{"compound": "CdMg3S4", "space_group": "#215", "system": "-2.25% uniaxial deformation along [001], cell otherwise fixed", "method": "LDA", "energy difference ΔE with respect to the unstrained lattice [meV per atom]": 2.758, "tension-positive uniaxial stress [GPa]": -1.729}
{"compound": "Na2LiRhCl6", "space_group": "R3", "system": "+0.8% uniaxial strain along [0001]", "method": "MACE-MPA-0 (machine-learned potential)", "energy difference ΔE with respect to the unstrained lattice [meV per atom]": 0.133, "tension-positive uniaxial stress [GPa]": 0.209}
{"compound": "Pb2S2SnTe", "space_group": "#164", "system": "+2.4% uniaxial deformation along [0001], cell otherwise fixed", "method": "PET-OMAD-S (machine-learned potential)", "energy difference ΔE with respect to the unstrained lattice [meV per atom]": 3.289, "tension-positive uniaxial stress [GPa]": 1.594}
{"compound": "GeSe4Sn", "space_group": "#12", "system": "ε_biax = +1.5% in the (100) plane", "method": "PET-OMAD-S+D3(BJ) (machine-learned potential)", "remark": "doubtful: it relaxed to a cell whose proportions differ from the given one's by over 8%", "energy difference ΔE with respect to the unstrained lattice [meV per atom]": 1.711, "average of the two in-plane principal stresses (tension taken as positive) [GPa]": 0.882}
{"compound": "GeSi5", "space_group": "#156", "system": "ε_biax = -2.25% in the (0001) plane", "method": "r2SCAN", "energy difference ΔE with respect to the unstrained lattice [meV per atom]": 15.38, "average of the two in-plane principal stresses (tension taken as positive) [GPa]": -5.497}
{"compound": "HfO4Zn2", "space_group": "#12", "system": "ε_biax = +0.5% in the (010) plane", "method": "r²SCAN+D3(BJ)-ATM", "energy difference ΔE with respect to the unstrained lattice [meV per atom]": 0.438, "average of the two in-plane principal stresses (tension taken as positive) [GPa]": 1.092}
{"compound": "Zn3Al2S5Se", "space_group": "R3", "system": "-1.5% biaxial strain in the (0001) plane", "method": "r2SCAN", "energy difference ΔE with respect to the unstrained lattice [meV per atom]": 3.206, "average of the two in-plane principal stresses (tension taken as positive) [GPa]": -1.654}
{"compound": "silver plumbite", "space_group": "#15", "system": "ε_biax = +2.4% in the (010) plane", "method": "r²SCAN+rVV10", "energy difference ΔE with respect to the unstrained lattice [meV per atom]": 5.548, "average of the two in-plane principal stresses (tension taken as positive) [GPa]": 2.151}
{"compound": "InAlP2", "space_group": "P3m1", "system": "-0.75% uniaxial strain along [0001]", "method": "GFN1-xTB (tight binding)", "energy difference ΔE with respect to the unstrained lattice [meV per atom]": 0.493, "tension-positive uniaxial stress [GPa]": -0.888}
{"compound": "gamma-tungstic oxide", "system": "-3% axial strain in the [100] direction", "method": "HSE06", "remark": "doubtful", "energy difference ΔE with respect to the unstrained lattice [meV per atom]": 1.671, "tension-positive uniaxial stress [GPa]": -0.993}
{"compound": "Al3As4In2P", "space_group": "#119", "system": "shear strain of +2.4% between the [001] and [100] directions", "method": "PET-MAD-S 1.6 (machine-learned potential)", "energy difference ΔE with respect to the unstrained lattice [meV per atom]": 2.027, "σ_shear [GPa]": 1.105}
{"compound": "chalcopyrite magnesium silicon nitride", "system": "+3% axial strain in the [110] direction", "method": "PBEsol", "energy difference ΔE with respect to the unstrained lattice [meV per atom]": 5.028, "tension-positive uniaxial stress [GPa]": 5.081}
{"compound": "As2Ga5N2Sb", "space_group": "#160", "system": "ε_biax = +2% in the (0001) plane", "method": "HSE12s", "energy difference ΔE with respect to the unstrained lattice [meV per atom]": 8.117, "average of the two in-plane principal stresses (tension taken as positive) [GPa]": 3.305}
{"compound": "Cd4SSe2Te", "space_group": "R3m", "system": "+2% biaxial strain in the (10-10) plane, other dimensions held", "method": "r2SCAN", "energy difference ΔE with respect to the unstrained lattice [meV per atom]": 7.965, "average of the two in-plane principal stresses (tension taken as positive) [GPa]": 2.071}
{"compound": "Si", "space_group": "Ia-3", "system": "+3% uniaxial strain along [001]", "method": "GFN1-xTB (tight binding)", "energy difference ΔE with respect to the unstrained lattice [meV per atom]": 6.460, "tension-positive uniaxial stress [GPa]": 3.510}
{"compound": "Co6GeSi2Zn3", "space_group": "#65", "system": "ε_biax = +2% in the (001) plane", "method": "SevenNet-0 (machine-learned potential)", "energy difference ΔE with respect to the unstrained lattice [meV per atom]": 4.438, "average of the two in-plane principal stresses (tension taken as positive) [GPa]": 3.091}